Relaxed structures from a DFT study of atomic Cl adsorbed on Si-terminated C54-TiSi2(111) precovered with 3.9 (Cp) per nm²

They can include metastable forms and reference structures, such as a clean host or a free molecule. Learned potentials proposed many of the starting structures, and made any amorphous part.

A slab (C35ClH35Si64Ti32), relaxed in rev-vdW-DF2 with the first 40 atoms held:
167
Lattice="13.9682 0 0 -5.9337 13.0041 0 0 0 25" pbc="T T F"
Si 10.981 0.555 6
Si 1.509 2.181 6
Si 6.006 3.806 6
Si 10.502 5.432 6
Si 1.03 7.057 6
Si 5.526 8.683 6
Si -3.946 10.308 6
Si 0.551 11.934 6
Si 8.08 1.548 6.934
Si -1.392 3.174 6.934
Si 3.104 4.799 6.934
Si 7.601 6.425 6.934
Si -1.871 8.05 6.934
Si 2.625 9.676 6.934
Si 7.122 11.301 6.934
Si -2.35 12.927 6.934
Ti 13.449 0.798 7.256
Ti 3.977 2.423 7.256
Ti 8.473 4.049 7.256
Ti -0.999 5.674 7.256
Ti 3.498 7.3 7.256
Ti 7.994 8.925 7.256
Ti -1.478 10.551 7.256
Ti 3.019 12.176 7.256
Ti 6.051 0.165 8.19
Ti 10.548 1.791 8.19
Ti 1.076 3.416 8.19
Ti 5.572 5.042 8.19
Ti 10.068 6.667 8.19
Ti 0.597 8.293 8.19
Ti 5.093 9.918 8.19
Ti -4.379 11.544 8.19
Si 1.948 1.04 8.512
Si 6.445 2.666 8.512
Si 10.941 4.291 8.512
Si 1.469 5.917 8.512
Si 5.965 7.542 8.512
Si -3.506 9.168 8.512
Si 0.99 10.793 8.512
Si 5.486 12.419 8.512
Si 3.518 3.708 9.429
Si 3.071 8.577 9.442
Si 7.556 10.196 9.441
Si -1.938 11.838 9.446
Si 8.503 0.447 9.474
Si 12.955 2.09 9.479
Si 8.004 5.343 9.456
Si -1.454 6.96 9.459
Si 4.324 1.285 9.709
Si 8.825 2.937 9.732
Si 3.876 6.167 9.709
Si 8.367 7.795 9.736
Si -1.118 9.441 9.733
Si 3.398 11.04 9.727
Si 7.884 12.666 9.726
Si -0.618 4.553 9.75
Si 5.911 3.949 10.534
Si 1.01 7.171 10.51
Si 10.909 0.625 10.627
Si 1.464 2.303 10.553
Si 10.464 5.515 10.584
Si 5.462 8.797 10.582
Si -4.005 10.415 10.616
Si 0.478 12.03 10.596
Ti 6.736 1.544 11.087
Ti 1.871 4.794 11.095
Ti -3.137 8.003 11.143
Ti 1.405 9.645 11.123
Ti 5.925 11.267 11.11
Ti -3.618 12.905 11.098
Ti 6.346 6.403 11.188
Ti 11.342 3.125 11.321
Ti 13.339 0.839 11.935
Ti 3.887 2.484 11.907
Ti 3.464 7.395 11.864
Ti 7.861 8.974 11.935
Ti 2.88 12.198 11.905
Ti 8.387 4.079 12.015
Ti -1.049 5.731 11.996
Ti -1.588 10.613 12.011
Si 9.161 1.67 12.074
Si -0.696 8.27 12.084
Si 4.797 0.107 12.168
Si -0.056 3.427 12.187
Si 4.289 5.021 12.231
Si 8.835 6.614 12.207
Si 3.897 9.879 12.255
Si 8.395 11.451 12.291
Si 1.2 6.93 12.841
Si 1.582 1.781 12.93
Si 6.044 3.503 12.95
Si 10.614 5.172 13.066
Si 0.639 11.594 13.089
Si 5.597 8.322 13.167
Si -3.857 9.911 13.168
Si 4.977 12.522 13.289
Cl 11.778 1.719 13.623
H 3.98 2.176 13.995
H -1.429 10.306 14.155
C 2.907 2.207 14.354
H -1.47 7.115 14.395
C -0.432 10.688 14.536
H 8.261 4.86 14.596
C 7.85 3.855 14.69
C -1.643 6.08 14.68
H 9.627 2.527 14.766
H 2.714 4.407 14.843
H 0.702 8.737 14.803
H 5.76 10.863 14.834
C 8.554 2.657 14.865
H 0.403 5.254 14.908
H -3.301 12.997 14.885
C 6.43 3.568 14.953
C -0.672 5.144 15.04
H 8.325 7.863 14.993
H -3.027 8.516 15.007
C 11.004 5.533 15.062
H 3.266 9.203 15.14
C -3.843 9.253 15.065
C 5.518 11.912 15.072
C 2.503 1.034 15.179
C 2.541 3.379 15.159
C 5.307 8.191 15.155
C 0.43 9.708 15.214
C 7.644 1.641 15.279
H 5.735 4.331 15.308
H -1.1 12.721 15.293
H 7.639 12.696 15.338
C 6.38 2.192 15.378
H 10.198 6.197 15.394
C 3.857 8.33 15.408
C 8.793 8.736 15.446
H 7.91 0.603 15.457
H 5.938 9.02 15.503
C -0.505 11.83 15.47
H 5.47 1.68 15.686
C -1.312 4.052 15.702
C 5.654 6.869 15.717
C 6.618 12.666 15.715
C 11.302 4.298 15.765
H 6.663 6.463 15.76
H 3.361 11.695 15.798
C 3.398 7.182 15.991
C -3.619 10.398 15.972
H -2.7 10.976 16.025
C 4.344 12.136 15.961
H -0.807 3.161 16.069
H 10.559 3.664 16.241
C 4.514 6.282 16.195
C 1.915 1.506 16.328
C 1.953 2.946 16.321
H 2.364 6.973 16.271
C 8.271 9.548 16.419
C 0.876 10.256 16.392
C 0.3 11.564 16.551
H 4.44 5.306 16.675
C -4.737 10.576 16.739
C 12.056 0.308 16.809
H 7.303 9.442 16.907
C 4.711 12.995 16.954
H 1.477 0.889 17.112
H 1.554 3.586 17.108
H 1.576 9.789 17.084
H 0.491 12.241 17.384
H 12.616 0.967 17.474
H -4.887 11.352 17.489
H 9.993 0.381 17.736

A slab (C35ClH35Si64Ti32), relaxed in rev-vdW-DF2 with the first 40 atoms held:
167
Lattice="13.9682 0 0 -5.9337 13.0041 0 0 0 25" pbc="T T F"
Si 10.981 0.555 6
Si 1.509 2.181 6
Si 6.006 3.806 6
Si 10.502 5.432 6
Si 1.03 7.057 6
Si 5.526 8.683 6
Si -3.946 10.308 6
Si 0.551 11.934 6
Si 8.08 1.548 6.934
Si -1.392 3.174 6.934
Si 3.104 4.799 6.934
Si 7.601 6.425 6.934
Si -1.871 8.05 6.934
Si 2.625 9.676 6.934
Si 7.122 11.301 6.934
Si -2.35 12.927 6.934
Ti 13.449 0.798 7.256
Ti 3.977 2.423 7.256
Ti 8.473 4.049 7.256
Ti -0.999 5.674 7.256
Ti 3.498 7.3 7.256
Ti 7.994 8.925 7.256
Ti -1.478 10.551 7.256
Ti 3.019 12.176 7.256
Ti 6.051 0.165 8.19
Ti 10.548 1.791 8.19
Ti 1.076 3.416 8.19
Ti 5.572 5.042 8.19
Ti 10.068 6.667 8.19
Ti 0.597 8.293 8.19
Ti 5.093 9.918 8.19
Ti -4.379 11.544 8.19
Si 1.948 1.04 8.512
Si 6.445 2.666 8.512
Si 10.941 4.291 8.512
Si 1.469 5.917 8.512
Si 5.965 7.542 8.512
Si -3.506 9.168 8.512
Si 0.99 10.793 8.512
Si 5.486 12.419 8.512
Si 3.519 3.708 9.429
Si 3.07 8.577 9.442
Si 7.556 10.197 9.442
Si -1.938 11.838 9.446
Si 8.503 0.447 9.474
Si 12.955 2.089 9.478
Si 8.004 5.343 9.456
Si -1.454 6.96 9.458
Si 4.325 1.285 9.709
Si 8.825 2.937 9.732
Si 3.874 6.167 9.708
Si 8.368 7.795 9.735
Si -1.118 9.44 9.734
Si 3.398 11.04 9.727
Si 7.884 12.666 9.727
Si -0.619 4.553 9.75
Si 5.911 3.95 10.533
Si 1.007 7.17 10.511
Si 10.91 0.622 10.628
Si 1.465 2.303 10.553
Si 10.466 5.515 10.585
Si 5.461 8.795 10.579
Si -4.003 10.415 10.616
Si 0.478 12.03 10.596
Ti 6.736 1.544 11.088
Ti 1.871 4.793 11.095
Ti -3.136 8.003 11.142
Ti 1.404 9.644 11.121
Ti 5.927 11.263 11.119
Ti -3.617 12.905 11.098
Ti 6.347 6.403 11.191
Ti 11.342 3.124 11.319
Ti 13.34 0.837 11.937
Ti 3.888 2.485 11.906
Ti 3.466 7.397 11.861
Ti 7.867 8.974 11.929
Ti 2.879 12.2 11.905
Ti 8.386 4.079 12.016
Ti -1.047 5.732 11.998
Ti -1.587 10.613 12.011
Si 9.162 1.672 12.073
Si -0.695 8.271 12.087
Si 4.796 0.108 12.168
Si -0.057 3.427 12.185
Si 4.286 5.024 12.23
Si 8.838 6.614 12.209
Si 3.885 9.881 12.253
Si 8.399 11.448 12.289
Si 1.206 6.933 12.844
Si 1.582 1.783 12.929
Si 6.043 3.51 12.951
Si 10.615 5.165 13.066
Si 0.642 11.598 13.089
Si 5.599 8.341 13.159
Si -3.855 9.907 13.171
Si 4.972 12.52 13.295
Cl 11.777 1.714 13.624
H 3.981 2.187 13.986
H -1.415 10.308 14.162
C 2.908 2.203 14.35
H -1.468 7.109 14.399
C -0.419 10.692 14.541
H 8.261 4.868 14.595
C 7.845 3.865 14.692
C -1.636 6.071 14.679
H 9.614 2.527 14.763
H 0.723 8.744 14.803
C 8.543 2.664 14.865
H 2.697 4.399 14.855
H 0.413 5.255 14.906
H 5.654 10.855 14.878
H -3.269 12.989 14.869
C 6.423 3.586 14.957
C -0.661 5.139 15.036
H 8.362 7.839 15.013
H -2.998 8.521 14.999
C 11.013 5.516 15.061
C -3.822 9.25 15.068
C 5.506 11.927 15.087
C 2.531 1.021 15.174
C 2.54 3.367 15.168
C 5.355 8.241 15.157
H 3.364 9.348 15.202
C 0.449 9.714 15.215
C 7.628 1.653 15.28
H 5.73 4.352 15.309
H 7.688 12.556 15.27
H -1.085 12.726 15.299
C 6.366 2.21 15.382
H 10.207 6.177 15.4
C 3.92 8.442 15.44
H 7.885 0.613 15.455
C 8.829 8.712 15.469
H 6.043 9.031 15.485
C -0.489 11.835 15.474
H 5.454 1.704 15.693
C -1.295 4.041 15.694
H 6.64 6.441 15.696
C 5.649 6.891 15.68
C 6.679 12.612 15.676
C 11.317 4.281 15.758
H 3.366 11.885 15.883
C 3.414 7.299 15.994
C -3.596 10.389 15.985
H -2.684 10.979 16.026
C 4.381 12.264 16.001
H -0.786 3.151 16.057
H 10.578 3.639 16.231
C 4.489 6.343 16.156
C 1.958 1.479 16.335
C 1.979 2.92 16.337
H 2.376 7.129 16.281
C 0.898 10.263 16.391
C 8.317 9.501 16.465
H 4.376 5.357 16.608
C 0.321 11.571 16.552
C 12.2 0.32 16.763
C -4.698 10.54 16.778
C 10.775 0.115 16.958
H 7.361 9.373 16.971
H 1.543 0.852 17.123
H 1.585 3.55 17.134
H 1.601 9.798 17.081
H 12.829 0.952 17.39
H 0.514 12.248 17.384
H -4.843 11.303 17.541
H 10.179 0.572 17.748

A slab (C35ClH35Si64Ti32), relaxed in rev-vdW-DF2 with the first 40 atoms held:
167
Lattice="13.9682 0 0 -5.9337 13.0041 0 0 0 25" pbc="T T F"
Si 10.981 0.555 6
Si 1.509 2.181 6
Si 6.006 3.806 6
Si 10.502 5.432 6
Si 1.03 7.057 6
Si 5.526 8.683 6
Si -3.946 10.308 6
Si 0.551 11.934 6
Si 8.08 1.548 6.934
Si -1.392 3.174 6.934
Si 3.104 4.799 6.934
Si 7.601 6.425 6.934
Si -1.871 8.05 6.934
Si 2.625 9.676 6.934
Si 7.122 11.301 6.934
Si -2.35 12.927 6.934
Ti 13.449 0.798 7.256
Ti 3.977 2.423 7.256
Ti 8.473 4.049 7.256
Ti -0.999 5.674 7.256
Ti 3.498 7.3 7.256
Ti 7.994 8.925 7.256
Ti -1.478 10.551 7.256
Ti 3.019 12.176 7.256
Ti 6.051 0.165 8.19
Ti 10.548 1.791 8.19
Ti 1.076 3.416 8.19
Ti 5.572 5.042 8.19
Ti 10.068 6.667 8.19
Ti 0.597 8.293 8.19
Ti 5.093 9.918 8.19
Ti -4.379 11.544 8.19
Si 1.948 1.04 8.512
Si 6.445 2.666 8.512
Si 10.941 4.291 8.512
Si 1.469 5.917 8.512
Si 5.965 7.542 8.512
Si -3.506 9.168 8.512
Si 0.99 10.793 8.512
Si 5.486 12.419 8.512
Si -1.463 6.955 9.442
Si 3.051 8.565 9.43
Si 8.486 0.458 9.45
Si 12.994 2.08 9.453
Si 3.544 3.689 9.454
Si 8.011 5.346 9.462
Si 7.513 10.218 9.456
Si -1.911 11.82 9.467
Si 4.34 1.275 9.722
Si 8.851 2.918 9.719
Si -0.633 4.547 9.724
Si 3.85 6.157 9.717
Si -1.09 9.406 9.75
Si 3.375 11.043 9.707
Si 8.365 7.803 9.767
Si 7.876 12.679 9.756
Si 1.442 2.287 10.529
Si -3.985 10.424 10.544
Si 10.929 0.679 10.574
Si 5.927 3.934 10.568
Si 10.426 5.537 10.583
Si 0.934 7.15 10.612
Si 5.471 8.796 10.565
Si 0.504 12.05 10.664
Ti 6.817 1.572 11.116
Ti 11.336 3.162 11.132
Ti 1.85 4.766 11.115
Ti 1.389 9.64 11.053
Ti -3.632 12.905 11.108
Ti 6.346 6.402 11.197
Ti -3.109 8.02 11.152
Ti 5.863 11.282 11.19
Ti 3.953 2.495 11.893
Ti 8.386 4.104 11.891
Ti -1.134 5.755 11.899
Ti 3.315 7.343 11.894
Ti 2.889 12.238 11.93
Ti 13.335 0.869 12.002
Ti 7.926 8.962 12.045
Ti -1.487 10.611 11.963
Si 4.769 0.122 12.143
Si 9.365 1.775 12.191
Si -0.224 3.434 12.205
Si 4.319 4.995 12.224
Si 8.844 6.578 12.232
Si 3.804 9.844 12.178
Si 8.334 11.518 12.21
Si -0.571 8.191 12.29
Si 1.647 2.05 12.862
Si -3.815 10.021 12.899
Si 11.019 0.112 13.012
Si 5.518 8.323 12.983
Si 6.124 3.587 13.116
Si 10.621 5.168 13.173
Si 1.158 6.61 13.219
Si 0.714 10.807 13.315
H -1.511 10.769 13.975
Cl 1.651 12.735 13.985
C -2.587 10.52 14.334
H 12.595 2.139 14.431
H 7.784 9.848 14.509
C 12.564 1.078 14.668
H 2.307 4.058 14.705
C 7.368 8.869 14.738
H -0.127 5.216 14.842
H 0.462 8.989 14.849
H -3.19 12.646 14.823
H -2.265 8.351 14.889
C 5.936 8.612 14.946
H 3.089 9.171 14.904
C 11.319 0.339 14.985
C 13.638 0.266 15.035
H 0.719 0.543 14.974
H 3.791 2.431 14.97
C 0.821 5.753 15.005
H 9.951 2.75 15.089
C 5.818 3.467 15.101
H 9.145 7.625 15.113
C 8.064 7.731 15.137
C 0.965 9.95 15.051
C 10.292 4.98 15.153
H 9.246 5.316 15.17
C -2.628 9.326 15.209
H 5.245 9.417 15.206
C -3.124 11.614 15.164
H 10.414 0.84 15.341
C 4.823 2.397 15.317
H 5.482 4.503 15.269
C 2.009 4.921 15.296
C 10.514 3.57 15.526
C 5.853 7.301 15.549
C 2.38 9.777 15.465
C 7.129 6.773 15.634
C 5.819 12.111 15.607
C 7.197 12.07 15.624
C 7.017 3.008 15.826
H 4.919 6.818 15.836
H 7.946 3.565 15.913
C 5.416 1.381 16.021
C 11.23 5.737 16.01
H 7.377 5.79 16.028
H -2.658 6.819 16.038
H 7.811 11.27 16.027
H 5.133 11.359 15.987
C 0.807 6.762 16.084
H 0.023 7.502 16.233
C 0.355 10.724 16.169
H -0.692 11.015 16.222
H 4.949 0.435 16.295
C 6.772 1.764 16.341
C 2.657 5.445 16.381
C -3.178 9.686 16.412
C -3.471 11.1 16.387
C 11.518 3.509 16.453
C 2.576 10.416 16.651
C -2.008 4.854 16.753
H 3.571 5.05 16.828
H 7.481 1.146 16.891
H 11.929 2.604 16.9
C 1.913 6.587 16.869
C 1.322 11.009 17.083
H 3.504 10.451 17.222
H -3.904 11.662 17.214
H -3.368 9.022 17.254
H -1.208 5.11 17.447
H 2.19 7.201 17.725
H 1.184 11.579 18.003

A slab (C35ClH35Si64Ti32), relaxed in rev-vdW-DF2 with the first 40 atoms held:
167
Lattice="13.9682 0 0 -5.9337 13.0041 0 0 0 25" pbc="T T F"
Si 10.981 0.555 6
Si 1.509 2.181 6
Si 6.006 3.806 6
Si 10.502 5.432 6
Si 1.03 7.057 6
Si 5.526 8.683 6
Si -3.946 10.308 6
Si 0.551 11.934 6
Si 8.08 1.548 6.934
Si -1.392 3.174 6.934
Si 3.104 4.799 6.934
Si 7.601 6.425 6.934
Si -1.871 8.05 6.934
Si 2.625 9.676 6.934
Si 7.122 11.301 6.934
Si -2.35 12.927 6.934
Ti 13.449 0.798 7.256
Ti 3.977 2.423 7.256
Ti 8.473 4.049 7.256
Ti -0.999 5.674 7.256
Ti 3.498 7.3 7.256
Ti 7.994 8.925 7.256
Ti -1.478 10.551 7.256
Ti 3.019 12.176 7.256
Ti 6.051 0.165 8.19
Ti 10.548 1.791 8.19
Ti 1.076 3.416 8.19
Ti 5.572 5.042 8.19
Ti 10.068 6.667 8.19
Ti 0.597 8.293 8.19
Ti 5.093 9.918 8.19
Ti -4.379 11.544 8.19
Si 1.948 1.04 8.512
Si 6.445 2.666 8.512
Si 10.941 4.291 8.512
Si 1.469 5.917 8.512
Si 5.965 7.542 8.512
Si -3.506 9.168 8.512
Si 0.99 10.793 8.512
Si 5.486 12.419 8.512
Si 3.557 3.686 9.444
Si -1.459 6.942 9.45
Si 7.524 10.217 9.44
Si 8.496 0.453 9.462
Si 12.992 2.085 9.456
Si 8.007 5.338 9.458
Si 3.023 8.583 9.46
Si -1.931 11.836 9.45
Si 4.354 1.285 9.716
Si 8.851 2.909 9.735
Si -0.626 4.548 9.736
Si 3.854 6.155 9.721
Si -1.12 9.403 9.715
Si 3.395 11.044 9.729
Si 7.881 12.685 9.748
Si 8.353 7.802 9.76
Si 1.425 2.275 10.518
Si 5.478 8.802 10.548
Si 0.471 12.056 10.55
Si 10.944 0.687 10.592
Si 5.95 3.914 10.591
Si 10.401 5.526 10.591
Si -3.983 10.441 10.552
Si 0.954 7.141 10.651
Ti 11.323 3.165 11.139
Ti 1.894 4.752 11.114
Ti -3.182 8.015 11.086
Ti -3.602 12.917 11.138
Ti 6.844 1.516 11.2
Ti 6.346 6.404 11.167
Ti 1.357 9.674 11.152
Ti 5.889 11.286 11.152
Ti 3.972 2.503 11.877
Ti 8.371 4.08 11.91
Ti -1.185 5.764 11.896
Ti 3.32 7.323 11.943
Ti -1.522 10.612 11.909
Ti 2.953 12.22 11.94
Ti 13.385 0.901 11.995
Ti 7.918 8.96 12.044
Si -0.731 8.209 12.124
Si 4.794 0.127 12.207
Si -0.266 3.478 12.248
Si 4.368 4.972 12.236
Si 8.826 6.562 12.233
Si 3.893 9.88 12.167
Si 8.36 11.527 12.203
Si 9.369 1.724 12.257
Si 1.672 2.208 12.846
Si -3.814 9.988 12.917
Si 11.105 0.086 13.042
Si 5.535 8.267 12.959
Si 0.635 11.613 13.008
Si 6.139 3.489 13.169
Si 10.6 5.166 13.191
Si 0.927 5.954 13.335
Cl 1.982 7.94 13.886
H -1.405 10.447 13.915
C -2.468 10.302 14.327
H 12.694 2.153 14.524
H 7.415 9.938 14.456
C 12.781 1.083 14.7
C 7.138 8.911 14.681
H 10.415 2.475 14.841
H 8.909 4.655 14.848
H -2.252 8.085 14.821
H 8.481 0.317 14.864
H 0.992 0.763 14.899
H -2.885 12.45 14.924
C 11.626 0.194 14.994
C -0.022 0.374 14.964
H 3.689 2.674 15.05
H 0.781 4.207 15.013
C 9.991 4.668 15.05
C 7.997 7.863 15.032
H 9.08 7.909 14.963
C 5.761 8.467 14.963
C 0.81 11.863 14.974
C 5.862 3.375 15.146
H 0.005 12.595 15.14
C 1.132 5.246 15.154
C -2.516 9.082 15.177
H 4.945 9.147 15.224
C -2.843 11.406 15.235
C 2.2 12.336 15.17
H 5.698 4.456 15.309
C 10.588 3.377 15.419
H 3.358 4.86 15.405
H 10.745 0.596 15.507
C 4.686 2.524 15.462
C 5.883 7.155 15.544
C 6.296 11.974 15.501
C 7.663 12.084 15.471
C 7.219 6.793 15.563
C 0.736 10.588 15.694
C 2.473 5.377 15.767
H -0.811 6.212 15.846
H -0.152 9.963 15.779
H 5.748 11.095 15.825
H 8.381 11.327 15.776
H 7.612 5.852 15.94
H 5.036 6.561 15.88
C 2.875 11.382 15.894
C 6.953 2.803 15.972
H 7.969 3.187 16.023
C 0.257 6.095 16.007
C 10.438 5.597 16.111
H 10.152 6.642 16.19
C 1.975 10.307 16.213
H 3.906 11.443 16.223
C 5.068 1.551 16.342
C -2.915 9.45 16.434
C 11.365 3.542 16.532
C -3.11 10.882 16.47
H 4.428 0.768 16.75
C 6.47 1.731 16.663
C 2.394 6.238 16.821
H 2.243 9.409 16.77
H 11.969 2.776 17.019
C 11.259 4.918 16.967
C 1.022 6.691 16.964
H 7.041 1.099 17.342
H -3.065 8.779 17.279
H -3.43 11.445 17.346
H 3.221 6.547 17.463
H 0.669 7.396 17.716
H -2.197 5.337 17.832

A slab (C35H35Si64Ti32), relaxed in rev-vdW-DF2 with the first 40 atoms held:
166
Lattice="13.9682 0 0 -5.9337 13.0041 0 0 0 25" pbc="T T F"
Si 10.981 0.555 6
Si 1.509 2.181 6
Si 6.006 3.806 6
Si 10.502 5.432 6
Si 1.03 7.057 6
Si 5.526 8.683 6
Si -3.946 10.308 6
Si 0.551 11.934 6
Si 8.08 1.548 6.934
Si -1.392 3.174 6.934
Si 3.104 4.799 6.934
Si 7.601 6.425 6.934
Si -1.871 8.05 6.934
Si 2.625 9.676 6.934
Si 7.122 11.301 6.934
Si -2.35 12.927 6.934
Ti 13.449 0.798 7.256
Ti 3.977 2.423 7.256
Ti 8.473 4.049 7.256
Ti -0.999 5.674 7.256
Ti 3.498 7.3 7.256
Ti 7.994 8.925 7.256
Ti -1.478 10.551 7.256
Ti 3.019 12.176 7.256
Ti 6.051 0.165 8.19
Ti 10.548 1.791 8.19
Ti 1.076 3.416 8.19
Ti 5.572 5.042 8.19
Ti 10.068 6.667 8.19
Ti 0.597 8.293 8.19
Ti 5.093 9.918 8.19
Ti -4.379 11.544 8.19
Si 1.948 1.04 8.512
Si 6.445 2.666 8.512
Si 10.941 4.291 8.512
Si 1.469 5.917 8.512
Si 5.965 7.542 8.512
Si -3.506 9.168 8.512
Si 0.99 10.793 8.512
Si 5.486 12.419 8.512
Si 3.511 3.713 9.442
Si 3.071 8.585 9.444
Si 7.541 10.201 9.448
Si -1.929 11.844 9.449
Si 8.502 0.456 9.464
Si 12.964 2.081 9.454
Si 8.001 5.338 9.455
Si -1.456 6.961 9.453
Si 4.335 1.29 9.714
Si -0.633 4.546 9.745
Si 3.874 6.166 9.717
Si -1.12 9.443 9.73
Si 3.394 11.047 9.723
Si 7.884 12.662 9.731
Si 8.843 2.924 9.753
Si 8.364 7.798 9.75
Si 5.917 3.929 10.534
Si 0.998 7.167 10.5
Si 10.906 0.66 10.595
Si 1.435 2.298 10.55
Si 10.454 5.543 10.569
Si 5.477 8.791 10.588
Si -4.011 10.426 10.605
Si 0.501 12.046 10.591
Ti 6.819 1.546 11.147
Ti 1.838 4.777 11.123
Ti -3.142 8.017 11.131
Ti 1.394 9.642 11.118
Ti 5.887 11.277 11.125
Ti -3.615 12.909 11.104
Ti 11.321 3.163 11.184
Ti 6.348 6.387 11.205
Ti 13.353 0.85 11.907
Ti 3.894 2.493 11.908
Ti 3.45 7.395 11.875
Ti 2.903 12.205 11.912
Ti 8.411 4.06 12.017
Ti -1.066 5.742 11.977
Ti 7.863 8.968 11.981
Ti -1.574 10.637 11.997
Si -0.719 8.282 12.091
Si 4.812 0.134 12.163
Si -0.195 3.373 12.234
Si 4.271 5.025 12.216
Si 8.85 6.598 12.211
Si 3.888 9.877 12.209
Si 9.36 1.659 12.266
Si 8.383 11.469 12.293
Si 1.167 6.949 12.824
Si 1.571 1.867 12.913
Si 6.047 3.565 12.959
Si 10.625 5.113 13.038
Si 11.104 0.104 13.114
Si -3.84 9.943 13.12
Si 0.647 11.591 13.072
Si 5.574 8.347 13.17
H 3.974 2.169 13.97
H -1.491 10.401 14.115
C 2.904 2.244 14.341
H -1.505 7.047 14.467
C -0.477 10.736 14.509
H 8.361 4.828 14.597
H 5.994 11.384 14.559
C 7.865 3.868 14.731
C -1.63 5.986 14.672
H 2.804 4.458 14.805
H 0.451 5.227 14.799
H 0.526 8.72 14.805
H 2.901 8.834 14.835
H 2.587 0.052 14.915
H 9.505 2.376 14.888
C -0.616 5.059 14.92
H 8.28 7.914 14.872
C 5.463 12.282 14.919
C 8.451 2.621 14.976
C 6.419 3.722 14.962
C 11.049 5.354 15.033
H -3.072 8.534 15.034
C -3.881 9.277 15.035
C 2.609 3.441 15.142
C 5.089 8.288 15.128
C 2.505 1.098 15.203
C 3.623 8.124 15.232
C 0.304 9.705 15.211
H 5.792 4.566 15.258
C 8.702 8.839 15.264
H 3.396 11.422 15.339
H -1.055 12.803 15.263
C 7.444 1.709 15.395
C 6.23 2.374 15.44
H 10.23 5.954 15.446
H 5.448 9.288 15.416
H 13.185 0.558 15.495
C -1.2 3.878 15.48
C -0.526 11.873 15.455
H 7.611 0.658 15.613
C 11.41 4.066 15.599
C 12.174 0.23 15.738
H 5.272 1.959 15.749
C 4.2 12.088 15.654
H -0.652 2.98 15.753
C -3.732 10.501 15.832
C 3.351 6.984 15.938
C 5.638 7.153 15.898
H 10.71 3.359 16.031
C 8.074 9.787 16.042
H -2.801 11.05 15.954
H 6.696 6.977 16.082
H 2.358 6.595 16.169
C 2.065 3.045 16.336
C 1.985 1.605 16.368
C 4.6 6.386 16.355
H 7.042 9.774 16.381
C 0.731 10.216 16.412
C 9.017 10.814 16.381
C 0.218 11.552 16.563
C 4.208 12.91 16.749
C 11.402 0.618 16.799
H 4.685 5.477 16.951
H -5.182 11.69 16.986
H 1.719 3.707 17.129
H 1.378 9.704 17.123
H 1.57 1.018 17.187
H 0.409 12.208 17.412
H 9.332 0.021 17.47
H 11.68 1.343 17.565
